Computed values

| Formula | Symmetry | Case | Theory | Remark | Result |
|---|---|---|---|---|---|
| Be-substituted wurtzite GaN, 6.25% on cation sites, with 2.08% of N sites vacant to compensate | - | stress-free, one quasi-random Ga45Be3N47 cell | r2SCAN+rVV10 | not checked against measurements | static dielectric constant in the c-plane, strain-clamped 9.59; ε33^S (static) 10.53 |
| gas-phase reaction TiF4 + H2S → TiF3(SH) + HF | - | - | transition-state theory on CCSD(T)//PBE0-D3(BJ) | not checked against measurements; the barrier from the reactants' complex may be much higher | log10 of the reaction frequency per molecule (s⁻¹) in 100 Pa of co-reactant at 200 °C -6.1; log10 of the reaction frequency per molecule (s⁻¹) in 100 Pa of co-reactant at 300 °C -4.4; log10 of the reaction frequency per molecule (s⁻¹) in 100 Pa of co-reactant at 400 °C -3.3 |
| gaseous FeO | - | name: iron monoxide | binary-encounter-Bethe (BEB) theory on Hartree-Fock orbitals with an ωB97M-V threshold | not checked against measurements; its ionization threshold is unsure; Hartree-Fock's electronic state may differ from DFT's | 70 eV total electron ionisation (EI) cross-section 4.53 Å²; 100 eV total electron ionisation (EI) cross-section 4.58 Å²; 200 eV total electron ionisation (EI) cross-section 4.00 Å²; 500 eV total electron ionisation (EI) cross-section 2.64 Å²; 1000 eV total electron ionisation (EI) cross-section 1.69 Å² |
| Ru(0001)-(2×2) with 0.25 ML of O in hcp sites | - | O atom (bonded to 2 O) of intact adsorbed O3, coverage 0.99 per nm² | PBEsol ΔSCF on r2SCAN+rVV10 geometries | at best metastable, as a reacted form is lower | O 1s binding energy (referenced to the Fermi level, calibrated to one measured line) 532.38 eV |
| bare AlN(10-10) | - | C atom (bonded to 3 H and In, and to Al of the surface; one of 2 alike) of intact adsorbed InMe3, coverage 1.08 per nm² | r2SCAN on r2SCAN+rVV10 geometries | partly dissociated, with a bond stretched by over 18%; at best metastable, as a reacted form is lower | net Bader charge of the carbon atom in the ground state -0.72 e; Bader atomic charge q(C) in the core-hole final state, hole charge counted -1.37 e; Bader electrons gained by the adsorbate upon core-hole creation (overestimates the charge transfer) 0.21 |
| HfSiO4 (hafnium silicate) | I41/amd | Al replacing Si (Al_Si), charge 0, spin 1/2, about Cs symmetry, nucleus: Hf with 8 O at 2.05 to 2.29 Å, 2.2 Å from the atom with the most spin | HSE | a lower, rearranged state exists; the isotropic part lacks core polarization | ¹⁷⁷Hf principal hyperfine coupling constant (smallest in magnitude) -13.4 MHz; ¹⁷⁷Hf A-tensor eigenvalue of intermediate magnitude -13.6 MHz; principal component of A(¹⁷⁷Hf) with the largest absolute value -16.0 MHz |
| Si dangling bond backed by two O and one Si near the SiO2/Si(001) interface (model 2) | - | 0.9 Å into the amorphous SiO2 from interface 1, total charge 0, reaction: Si-H + HCl → Si-Cl + H2 | r2SCAN+rVV10 | one path at one site in one model; not checked against measurements | forward energy barrier 1.43 eV; reverse activation energy 1.40 eV; EFS − EIS 0.04 eV |
| wurtzite Al0.75Sc0.25N with 8.33% La on the cation sublattice | - | (0001) film at +1% biaxial strain, one quasi-random Al32Sc12La4N48 cell | GGA-PBEsol | not checked against measurements | unit-cell edge length a 3.330 Å; c-axis lattice parameter 5.017 Å |
| single gas-phase pair of neutral Al and Si atoms | - | lowest electronic state found, classical scattering by the repulsive part of the potential, by centre-of-mass energy | scalar-relativistic Hartree-Fock | not checked against measurements | σm at 100 eV 2.71 Å²; σm at 300 eV 1.43 Å²; σm at 1000 eV 0.647 Å²; σm at 3000 eV 0.254 Å² |
| 3-layer stack of GaS in AbbA CaaC AccA stacking | - | sites lettered from the bottom, anions in capitals | rev-vdW-DF2 | not checked against measurements | out-of-plane distance between the interfacial atomic planes of layers 1 and 2 from the bottom 3.122 Å; out-of-plane distance between the interfacial atomic planes of layers 2 and 3 from the bottom 3.152 Å |
| gas-phase reaction Pt(Me-amd)2 + H2O → Pt(OH)(Me-amd) + HMe-amd | - | Me-amd: N,N'-dimethylacetamidinato | ωB97M-V//PBE0-D3(BJ) | not checked against measurements | enthalpy of reaction at 298 K 146.3 kJ mol⁻¹; Gibbs free energy change of the reaction at 298 K and 1 bar 133 kJ mol⁻¹; Gibbs free energy change of the reaction at 500 K and 1 bar 121 kJ mol⁻¹; Gibbs free energy change of the reaction at 700 K and 1 bar 108 kJ mol⁻¹ |
| diamond cubic Si | Fd-3m | In on Si's site next to interstitial F, charge 0, C1 but nearly Cs symmetry, local vibrational mode: the only one, mainly a stretch of Si-F | RPBE at r2SCAN's lattice | - | harmonic frequency calculated in the 64-atom host supercell with one k-point 696 cm^-1 |
| fluorinated monoclinic ZrO2(-111) surface at a F coverage of 18.0 nm⁻² | - | ligand transfer F* + SiCl4 → Cl* + SiFCl3, which hands Cl to a top Zr atom (originally bonded to 5 F and 3 O), 1.33 nm² cell | r2SCAN+rVV10 | this method missed its lab check on barriers; a higher saddle may lie on the way; includes a rearrangement after desorption; the starting site has a lower form; the surface is metastable, as it has a lower form | overall barrier including desorption (largest rise from any state to a later one) 0.91 eV |
| coincidence interface of Mo(110) with O-terminated α-quartz SiO2(0001) | - | matched at 17:6 surface cells, rotated by 4.7°, SiO2 strained by -0.9% and -4.3% | r2SCAN+rVV10 | not checked against measurements; an idealized interface; the partner is strained, as a thick film wouldn't be; the partner has distorted; the bare oxygen-rich face may have a lower form | energy per unit area to cleave the Mo just behind its interfacial layer 6.50 J/m^2 |
| ZrO2 (polar orthorhombic Pca2₁) doped with Yb on 6.25% of the cation sublattice and charge-balanced by vacancies on 1.56% of O sites | - | stress-free, one quasi-random Zr30Yb2O63 cell, single domain, axis 1 the long one and 3 along the polarization as counted from fluorite | r2SCAN+rVV10 | not checked against measurements | piezoelectric tensor element e33 -1.45 C/m2; piezoelectric tensor element e31 -1.23 C/m2; piezoelectric tensor element e32 -1.75 C/m2; piezoelectric tensor element e15 -0.17 C/m2; piezoelectric tensor element e24 0.71 C/m2 |
| bare W(110) surface | - | reaction [Cl]* + Hf(NMe2)4 → NMe2* + [Cl]Hf(NMe2)3 (Hf(NMe2)4 = tetrakis(dimethylamido)hafnium) at a full inhibitor layer of trichloro(propyl)silane (bound by Si(nPr)Cl3 → SiC3H7* + 3 Cl*; 1.3 per nm²), 1.48 nm² cell | rev-vdW-DF2//r2SCAN+rVV10 | not checked against measurements; from a constrained structure, not a true saddle | ETS − E(separated reactants) -0.60 eV; reaction barrier from the adsorbed state 0.57 eV |
| otherwise H-covered Si(001)-2×1 | - | reaction AsH2C(CH3)3(g) → AsHC(CH3)3* + H* (dissociative adsorption) at the two atoms of one dimer (bare Ge and bare Ge), 2.36 nm² cell | transition-state theory on RPBE//r2SCAN+rVV10 | r2SCAN+rVV10 missed its lab check on barriers | log10 of the rate constant in s⁻¹ from the adsorbed state at 400 °C 8.8; log10 of the rate constant in s⁻¹ from the adsorbed state at 600 °C 9.7 |
| nonpolar o-phase (Pbcn) HfO2 (101) film with 8 layers of metal ions and vacuum on both sides | - | indexed on a 4.9 × 5.7 × 5.2 Å cell, with 3 H2O taken up on each face per 41 Å² cell | one-shot HSE06 on r2SCAN+rVV10 orbitals and geometries | not checked against measurements; sensitive to the arrangement of H; the k-mesh can miss a band edge | ionisation potential averaged over the two faces 7.54 eV; EA (average of both surfaces) 0.99 eV; calculated energy band gap (counting any surface states) 6.55 eV |
| In-Ga-Zn oxide (amorphous, 1:1:4 metal atomic ratio) | - | Zn atom (bonded to 5 O; 3.44 Å from the defect) at an O vacancy holding one H (charge -1; as H on metal; the missing O was bonded to 1 In, 1 Ga and 2 Zn; nearest metals Zn at 1.6 Å, In at 1.6 Å, Zn at 2.1 Å, Zn at 2.4 Å and Ga at 2.9 Å) | HSE06 on r2SCAN geometries | such values missed their lab check; a learned potential made the glass; it may ionize in a larger cell; metals trap two of the electrons, and in HSE06 such forms are almost never as stable as charge +1; the sign means little, as η is near 1 | ⁶⁷Zn quadrupolar coupling constant C_Q 22.5 MHz |
| Ge-Si oxidation reaction of Ge(OH)3-SiH3 (a molecular model of SiGe) with aqueous peroxyacetic acid | - | 3 further explicit waters, etchant at 1 mol/L, an alternative to the lowest path found, one-step oxidation | ωB97M-V/SMD//B3LYP-D4 | this method missed its lab check; ωB97M-V's barriers for Ge and SiGe are far above those from measured etch rates | free energy of activation ΔG_act (25 °C, max. rise from reactants or any prior minimum) 83.4 kJ mol⁻¹ |
| P21/c monoclinic phase of ZrO2 with Si dopants occupying 6.25% of cation sites | - | clamped to the polar phase's (001) plane at +3% biaxial strain, in its own lowest orientation, one quasi-random Zr30Si2O64 cell | r2SCAN+rVV10 | - | ⟨Z*⟩ of Si 3.86 e; ⟨Z*⟩ of Zr 5.25 e; ⟨Z*⟩ of O -2.58 e |
| In-Ga-Zn oxide (amorphous, 2:1:2 metal atomic ratio) | - | O atom (bonded to 1 In, 1 Ga and 1 Zn at 1.83 to 2.08 Å), defect-free, quenched sample 1 | r2SCAN with semicore states | such values missed their lab check; a learned potential made the glass | NQCC C_Q for ¹⁷O 5.40 MHz |
| Cu | Fm-3m | solute In on the (100) surface, unreconstructed, with the step along [011], on the vicinal (9 -1 1) surface with terraces 11.4 Å wide, one In per 7.6 Å of step, with In in place of a top-layer Cu atom at the step's foot | GGA-PBEsol | converged only to about 0.04 eV | work function minus that of the bare surface 0.00 eV |
| Ta(N(CH3)2)4(NH) adsorbed on N-terminated ε-TaN(10-11) | - | - | rev-vdW-DF2 | some starts fell apart, so it may be short-lived | d(Ta_ads–N_surf), shortest 2.07 Å; shortest tantalum-tantalum bond from adsorbate to surface 2.93 Å; d(N_ads–Ta_surf), shortest 2.15 Å; maximum Ta-N bond length within the adsorbate 2.24 Å; maximum C-N bond length within the adsorbate 1.48 Å |
| Ir self-diffusion along the Σ5 (001) twist grain boundary in fcc Ir | - | - | RPBE | the same calculation in r2SCAN missed its lab check | energy barrier for iridium-vacancy migration parallel to [310] 0.99 eV; energy barrier for iridium-vacancy migration parallel to [-130] 0.99 eV |
| wurtzite AlN with Mg on 25% of the cation sites and Ta on 12.5% of the cation sites | - | (0001) film at +2% biaxial strain, one quasi-random Al30Mg12Ta6N48 cell, single domain | GGA-PBEsol | not checked against measurements | piezoelectric tensor element e33 3.00 C/m2; piezoelectric tensor element e31 -0.52 C/m2; piezoelectric tensor element e15 -0.15 C/m2; e31,f -2.80 C/m2 |
| Ta | Im-3m | Si migration by the interstitial mechanism | optB86b-vdW on r2SCAN geometries | not checked against measurements; activation energies built on it missed their lab check | migration energy for three-dimensional diffusion 0.44 eV |
| α-quartz SiO2(10-10) with 7.6 vicinal silanols per nm² | - | etch step (*O)3Si(OH) + HF(g) + NH3(g) → (*O)2SiF(OH) + *OH + NH3(g) (HF breaking the Si-O back bond, with NH3 as the proton's relay), 1.31 nm² cell | r2SCAN+rVV10 | - | ΔE_ZPE, adsorbed reactant to TS -0.01 eV; ZPE correction to ETS (referenced to the separated reactants) 0.15 eV; zero-point contribution to the pre-reaction co-adsorption energy of the two molecules 0.16 eV; ΔZPE of reaction (isolated reactants to isolated products) 0.10 eV |
| clean MgO(100) surface | - | reaction MgCl2(CO)* + 2 H* (on O) → Mg vacancy holding 2 H + MgCl2(CO)(g) at a top Mg atom (originally bonded to 5 O), 1.41 nm² cell | HSE06-D3(BJ)//r2SCAN+rVV10 | not checked against measurements; a state may be metastable | E_des of the etch product 3.20 eV |
| Al(CH3CH(CH2)CH3)2(Me-amd)* → Al(CH3CH(CH2)CH3)2* + Me-amd* on the Al/Rh-terminated RhAl(110) surface | - | Me-amd: N,N'-dimethylacetamidinate | r2SCAN+rVV10//rev-vdW-DF2 | the same calculation in rev-vdW-DF2 missed its lab check | intrinsic activation energy of the surface step, from the adsorbed reactant 0.21 eV; apparent activation energy relative to the gas-phase reactant -2.14 eV |
| shorted thin-film capacitor of wurtzite-structured AlN(0001) with O-terminated RuO2(101) as top and bottom electrodes | - | 8 cation planes thick, rutile RuO2 strained to fit the film, single domain | r2SCAN+rVV10 | this method missed its lab check; an electrode reconstructed; an interface reacted; includes any change in the interface's bonding | n-type SBH difference between polarization states (away from minus toward the electrode) 1.39 eV; change in electron Schottky barrier height on polarization reversal, scaled to a thick film (P away from minus toward the electrode) 1.47 eV; effective screening length of the metal–ferroelectric interface 0.048 Å |
| dissociation of adsorbed SiH4 into adsorbed SiH3 and H on (CH3)3CN-precovered Mo(110) (1.7 (CH3)3CN per nm²) | - | 1.75 nm² cell | harmonic transition-state theory on optB88-vdW//rev-vdW-DF2 | the same calculation in rev-vdW-DF2 missed its lab check on clean surfaces' barriers; an adsorbed state may be short-lived; no saddle was found on the path | log10(k_rev/s⁻¹) at 300 °C, per site at unit coverages 9.8 |